First-principles data

CuKS₂ (Cmcm); PET-MAD-S 1.6 (machine-learned potential) (remark: without LO-TO splitting); highest-frequency Γ mode without LO–TO splitting: 397 cm^-1
PtSi₂Ti (Pmn2₁); PET-MAD-S 1.6 (machine-learned potential) (remark: without LO-TO splitting); highest-frequency Γ mode without LO–TO splitting: 391 cm^-1
As₂GaIn₂P (Imm2); MACE-MPA-0 (machine-learned potential) (remark: without LO-TO splitting); highest-frequency Γ mode without LO–TO splitting: 309 cm^-1
FeMnPdSi (F4̄3m); PBEsol (remark: without LO-TO splitting); highest-frequency Γ mode without LO–TO splitting: 274 cm^-1